Relaxed structures from a DFT study of InAlP2 (P-4m2) with Te on 1.56% of the P sites (3.4×10²⁰ cm⁻³); ordered alloy, periodic array of neutral dopants, at the undoped r2SCAN lattice

They can include metastable forms, forms that only their symmetry keeps from distorting, and reference structures, such as a clean host or a free molecule. Many lattices were held, and may come from another functional.

A doped cell (32 Al, 32 In, 63 P and 1 Te atoms), relaxed in r2SCAN on the undoped crystal's lattice:
128
Lattice="16.0655 0 0 0 16.0655 0 8.0328 8.0328 11.3876" pbc="T T T"
In 4.034 4.031 0.003
In 8.033 4.022 -0.001
In 12.031 4.031 0.003
In 8.033 8.033 0.002
In 8.033 12.049 0.002
In 4.034 16.051 0.003
In 8.033 16.06 -0.001
In 12.031 16.051 0.003
P 4.075 2.008 1.54
P 8.033 2.008 1.546
P 11.99 2.008 1.54
Te 16.066 2.008 1.512
P 4.022 6.03 1.555
P 8.033 6.025 1.555
P 12.044 6.03 1.555
P 16.066 6.057 1.567
P 4.019 10.041 1.556
P 8.033 10.041 1.554
P 12.047 10.041 1.556
P 16.066 10.041 1.568
P 16.066 14.025 1.567
P 4.022 14.052 1.555
P 8.033 14.057 1.555
P 12.044 14.052 1.555
Al 2.022 6.03 2.846
Al 14.043 6.03 2.846
Al 2.014 10.041 2.85
Al 6.027 10.041 2.848
Al 10.039 10.041 2.848
Al 14.051 10.041 2.85
Al 2.022 14.052 2.846
Al 14.043 14.052 2.846
Al 6.03 6.024 2.851
Al 10.035 6.024 2.851
Al 6.03 14.058 2.851
Al 10.035 14.058 2.851
Al 6.055 18.074 2.857
Al 10.01 18.074 2.857
Al 2.23 18.074 2.991
Al 13.836 18.074 2.991
P 6.028 4.016 4.143
P 10.038 4.016 4.143
P 6.026 8.032 4.139
P 10.04 8.032 4.139
P 14.058 8.031 4.139
P 18.073 8.031 4.139
P 6.026 12.05 4.139
P 10.04 12.05 4.139
P 14.058 12.051 4.139
P 18.073 12.051 4.139
P 6.028 16.066 4.143
P 10.038 16.066 4.143
P 14.043 4.037 4.17
P 18.088 4.037 4.17
P 14.043 16.045 4.17
P 18.088 16.045 4.17
In 4.018 8.035 5.687
In 8.033 8.028 5.689
In 12.048 8.035 5.687
In 16.066 8.032 5.693
In 4.018 12.047 5.687
In 12.048 12.047 5.687
In 16.066 12.05 5.693
In 8.033 12.054 5.689
In 4.037 16.061 5.714
In 8.033 16.065 5.698
In 12.028 16.061 5.714
In 16.066 16.074 5.711
In 4.037 20.086 5.714
In 8.033 20.083 5.698
In 12.028 20.086 5.714
In 16.066 20.074 5.711
P 12.058 6.029 7.245
P 16.066 6.025 7.246
P 20.073 6.029 7.245
P 8.033 10.041 7.241
P 12.052 10.041 7.242
P 16.066 10.041 7.247
P 20.079 10.041 7.242
P 12.058 14.053 7.245
P 16.066 14.057 7.246
P 20.073 14.053 7.245
P 8.033 6.025 7.25
P 8.033 14.057 7.25
P 8.033 18.074 7.251
P 12.045 18.074 7.255
P 16.066 18.074 7.261
P 20.087 18.074 7.255
Al 6.011 6.009 8.52
Al 10.054 6.009 8.52
Al 6.025 10.041 8.517
Al 10.041 10.041 8.517
Al 14.057 10.041 8.539
Al 18.074 10.041 8.539
Al 6.011 14.073 8.52
Al 10.054 14.073 8.52
Al 14.062 14.061 8.543
Al 18.069 14.061 8.543
Al 10.039 18.074 8.546
Al 14.052 18.074 8.547
Al 18.079 18.074 8.547
Al 22.092 18.074 8.546
Al 14.062 22.087 8.543
Al 18.069 22.087 8.543
P 10.089 8.023 9.796
P 14.061 8.032 9.829
P 18.07 8.032 9.829
P 22.042 8.023 9.796
P 14.061 12.05 9.829
P 18.07 12.05 9.829
P 10.089 12.059 9.796
P 22.042 12.059 9.796
P 10.042 16.064 9.835
P 14.058 16.066 9.835
P 18.073 16.066 9.835
P 22.089 16.064 9.835
P 10.042 20.083 9.835
P 14.058 20.082 9.835
P 18.073 20.082 9.835
P 22.089 20.083 9.835
In 8.033 12.297 11.197
In 8.033 23.851 11.197
In 8.033 16.094 11.384
In 12.051 16.072 11.385
In 20.08 16.072 11.385
In 8.033 20.054 11.384
In 12.051 20.076 11.385
In 20.08 20.076 11.385
